compound	space group	case	observed	theory	result
K5Te	Pmmn	(001) facet	-	r²SCAN	E_surf 0.06 J/m2
Pd3SnO8	P2_1/c	temperature: 900, bands: hse06, carriers: electrons, doping: 19	-	AMSET without the carriers' screening of phonons (r2SCAN's bands fitted to HSE06's, with spin-orbit coupling)	AMSET-calculated electron mobility μe at 900 K 24 cm2/V·s; AMSET-calculated n-type mobility at 900 K along the axis with the second-highest mobility 28 cm2/V·s; relative contribution of polar optical phonons to electron scattering in the pure crystal at 900 K 85 %; intrinsic electron–polar-phonon scattering rate at 900 K 65.3 per ps; electron mobility at n = 10¹⁹ cm⁻³ and 900 K (AMSET) 21 cm2/V·s; n-type electrical conductivity from AMSET at a carrier density of 10¹⁹ cm⁻³ and T = 900 K 34 S/cm
Pb2GeTa4O13	P2_1	(001) facet	-	r²SCAN	E_surf 0.90 J/m2
alpha-CdP2	-	-	CdP2 (phase not stated): band gap 1.93 eV (approximate)	evGW0	calculated band gap Eg 2.24 eV
NiCoO3	P-1	-	-	r2SCAN+U	largest atom-resolved magnetic moment 1.61 μB; magnetic polarization J 0.00 T; energy by which FM order is favored over the best competing order -19 meV per magnetic atom
MnSb2S4	R-3m	-	-	r2SCAN+rVV10, with PBEsol+U's ε∞	highest Γ-point phonon frequency including LO–TO splitting 300 cm-1; maximum refractive index n over all polarization directions 3.90
GaAl2C	P3m1	-	-	r²SCAN	formation energy ΔEcp relative to the most competing phases 70 meV per atom; total DOS at the Fermi energy 0.14 per eV per atom
CsTlCdTe3	Cc	-	-	r2SCAN+rVV10	cell volume per atom 40.8 A^3/atom
SrCa(O2)2	C2/m	-	-	HSE06, on the structure from r2SCAN	electronic contribution to the relative permittivity at the HSE06 level 3.02
Ge3O3N2	Cmc21	-	-	HSE	calculated smallest direct gap 4.31 eV
ScZr4B4C3	P-3m1	-	-	r2SCAN, at 300 K with vibrations	r2SCAN volume at 300 K including vibrational effects 11.80 A^3/atom
MgAl2Ti3O10	P-1	(21-4) facet	-	r²SCAN	E_surf 1.35 J/m2